| formula | symmetry | case | method | remark | most positive thermodynamically stable charge state [e] | lowest stable defect charge state [e] |
|---|---|---|---|---|---|---|
| ordered ZnSe0.25S0.75 | P-43m | Sn replacing Se, alloy with an ordered atomic arrangement | r2SCAN with HSE06 band edges | a further charge may be stable | 4 | -2 |